Simulation summary

Crystal  Theory  dTS(Al-Cl), breaking bond [angstrom]  Modulus of the imaginary harmonic frequency of the transition structure on a rigid slab [cm⁻¹]  q_ads(TS), net Bader charge [e]  ZPE(TS) − ZPE(reactant state) [eV]
AlH(CH3)2Cl* → AlH(CH3)2* + Cl* on Al/Cu-terminated η2-CuAl(001) (axes b < c < a)  rev-vdW-DF2  3.24  23  -1.28  0.00
surface reaction Al(CH3)ClI* → Al(CH3)I* + Cl* over θ-CuAl2(101) (Al/Cu termination)  rev-vdW-DF2  3.04  74  -0.34  -0.01